Simulation summary

According to PBE, Pt2ScZn in Fm-3m, cubic has an energy of formation of -0.9 eV/atom.

According to r²SCAN, Cs2TlAgF6 in R-3m has an energy of formation of -2.3 eV/atom.